Simulation summary

r2SCAN gives monoclinic barium tin nitride (Ba6Sn2N) (P21/c) a hole effective mass mh* at 3° from [100] of 0.21 mₑ, a hole effective mass along the b axis of 0.34 mₑ and a mh at 3° to the (001) plane normal of 0.51 mₑ.